Simulation summary

Crystal	Case	Functional	Remark	Result
clean (0001) surface of the β polymorph of Si3N4	band of the symmetric N-C stretch of CH3 bonded to N (mixed with the rock of CH3 bonded to N; Si-N stretch of N bonded to two C and Si; one mode per cell) at the reacting site after the step SiMe3(NMe2) → SiMe3* + NMe2*, cell covering 1.5 square nanometres	r2SCAN+rVV10	the product may have lower forms	mean internuclear distance r of the bonds taking part in the stretch 1.453 Å; axial component of the bond's Cartesian interatomic force constant 20.3 eV/Å²; contribution of the assigned motion to the band 47 %
hydroxylated (101) face of α-cristobalite SiO2 with 4.9 OH nm⁻² present as single silanols	band of the symmetric C-H stretch of CH3 bonded to O (one mode per cell) at the reacting site after the step O-H* + Hf(MeCp)2Me(OMe) → O-Hf(MeCp)Me(OMe)* + MeCpH, cell covering 1.6 square nanometres	r2SCAN+rVV10	the product may have lower forms	mean internuclear distance r of the bonds taking part in the stretch 1.095 Å; axial component of the bond's Cartesian interatomic force constant 29.2 eV/Å²
bare Ru(0001)	band of the C-O stretch of O bonded to C and Ru (the higher in wavenumber of 2 such; one mode per cell) at the reacting site before the step W(CO)5* → W(CO)4* + CO* (earlier: W(CO)6 dissociates at its bond to CO), 1.0 nm² cell	PBEsol	-	mean internuclear distance r of the bonds taking part in the stretch 1.236 Å
hydroxylated (-111)-oriented monoclinic HfO2 surface with 2.3 × 10¹⁴ terminal and 2.3 × 10¹⁴ bridging OH per cm²	band of the symmetric Hf-O stretch of OH bonded to two Hf (mixed with the antisymmetric Hf-O stretch of O bonded to four Hf; one mode per cell) at the reacting site after the step O-HfCl3* + H2O → O-HfCl2(OH)* + HCl (earlier: HfCl4 binds at O-H and loses Cl as HCl), cell covering 1.3 square nanometres	r2SCAN+rVV10	the product may have lower forms	mean internuclear distance r of the bonds taking part in the stretch 2.097 Å; axial component of the bond's Cartesian interatomic force constant 9.1 eV/Å²
bare Mo(110) surface	band of the C-C stretch of CH3 bonded to C (mixed with the rock of CH3 bonded to C; symmetric N-C stretch of CH bonded to two C and N; the highest in wavenumber of 3 such; one mode per cell) at the reacting site after the step SiH3(NiPr2) → SiH3* + NiPr2*, cell covering 1.1 square nanometres	rev-vdW-DF2	the product may have lower forms	mean internuclear distance r of the bonds taking part in the stretch 1.532 Å
hydroxylated (0001) surface of α-Al2O3 at a bridging OH coverage of 15.3 nm⁻²	band of the Ru-C stretch of CH bonded to two C and Ru (mixed with the skeletal bend at CH bonded to two C and Ru; the higher in wavenumber of 2 such; one mode per cell) at the reacting site after the step Ru(chd)(CO)3 → Ru(chd)(CO)2* + CO (chd = 1,3-cyclohexadiene), cell covering 1.4 square nanometres	r2SCAN+rVV10	the product may have lower forms	mean internuclear distance r of the bonds taking part in the stretch 2.131 Å; axial component of the bond's Cartesian interatomic force constant 7.0 eV/Å²
bare Si(001)-2×1	band of the As-H stretch of AsH2 bonded to Si (the higher in wavenumber of 2 such; one mode per cell) at the reacting site after the step AsH3(g) → AsH2* + H* (at the two atoms of one dimer (bare Si and bare C)), cell covering 2.4 square nanometres	PBEsol	the product may have lower forms	mean internuclear distance r of the bonds taking part in the stretch 1.532 Å
OH-terminated monoclinic ZrO2(001) (7.5 bridging OH nm⁻²)	band of the antisymmetric Zr-O stretch of OH bonded to two Zr (2 modes per cell) at the reacting site after the step O-H* + MoO2Cl2 → O-MoO2Cl* + HCl, cell covering 1.1 square nanometres	r2SCAN+rVV10	the product may have lower forms	mean internuclear distance r of the bonds taking part in the stretch 2.109 Å; axial component of the bond's Cartesian interatomic force constant 6.2 eV/Å²
adsorbate-free Ge(100) with tilted dimers in a p(2×2) arrangement	band of the Ge-N stretch of N bonded to two C and Ge (one mode per cell) at the reacting site after the step SiMe3(NMe2) → SiMe3* + NMe2*, cell covering 1.3 square nanometres	PBEsol	the product may have lower forms	mean internuclear distance r of the bonds taking part in the stretch 1.872 Å
OH-terminated amorphous InGaZnO4 (6.9 OH nm⁻²)	band of the Ga-O stretch of OH bonded to Ga (one mode per cell) at the reacting site before the step O-H* + O-SiH3* → (O)2SiH2* + H2 (earlier: SiH3(NiPr2) binds at O-H and loses NiPr2 as HNiPr2), cell covering 1.2 square nanometres	rev-vdW-DF2	one small patch, and a learned potential made the glass	mean internuclear distance r of the bonds taking part in the stretch 1.837 Å
clean rutile TiO2(110)	band of the symmetric Mo-O stretch of O bonded to Mo and two Ti (mixed with the Mo-O stretch of O bonded to Mo and Ti; one mode per cell) at the reacting site after the step MoO2Cl2 → MoO2Cl* + Cl*, cell covering 1.1 square nanometres	rev-vdW-DF2	the product may have lower forms	mean internuclear distance r of the bonds taking part in the stretch 1.918 Å
AlN(10-10), with one OH on each top Al and one H on each top N	band of the Al-O stretch of OH bonded to Al (mixed with the bend of OH bonded to Al; motion of the slab's own bonds; 4 modes per cell) at the reacting site before the step O-H* + MoO2Cl2 → O-MoO2Cl* + HCl, 0.9 nm² cell	PBEsol	-	mean internuclear distance r of the bonds taking part in the stretch 1.749 Å
one-third dissociated H2S monolayer on zinc-blende ZnS(110) (one molecule per surface Zn, fragments SH and H)	band of the S-H stretch of weakly hydrogen-bonded SH2 bonded to Zn (the higher in wavenumber of 2 such; one mode per cell) at the reacting site before the step S-H* + HfCl4 → S-HfCl3* + HCl, cell covering 1.2 square nanometres	PBEsol	-	mean internuclear distance r of the bonds taking part in the stretch 1.384 Å
bare hexagonal La2O3(0001)	band of the antisymmetric La-O stretch of O bonded to three La and Mo (mixed with the La-O stretch of O bonded to La and Mo; 2 modes per cell) at the reacting site after the step MoO2Cl2 → MoO2Cl* + Cl*, 1.2 nm² cell	PBEsol	the product may have lower forms	mean internuclear distance r of the bonds taking part in the stretch 2.363 Å
Ir(111), with a quarter layer of O in fcc hollows (2×2)	band of the C-C stretch of CH bonded to two C and Ru (mixed with the bend of CH bonded to two C and Ru; the 4th highest in wavenumber of 4 such; one mode per cell) at the reacting site after the step Ru(EtCp)2 → C14H17Ru* + H* (Ru(EtCp)2 dissociates at a C-H bond of an ethyl's CH3), cell covering 1.0 square nanometres	PBEsol	the product may have lower forms	mean internuclear distance r of the bonds taking part in the stretch 1.433 Å
bare Al(111) surface	band of the antisymmetric Si-C stretch of CH3 bonded to Si (mixed with the rock of CH3 bonded to Si; 2 modes per cell) at the reacting site after the step SiMe3(NMe2) → SiMe3* + NMe2*, cell covering 1.1 square nanometres	PBEsol	the product may have lower forms	mean internuclear distance r of the bonds taking part in the stretch 1.888 Å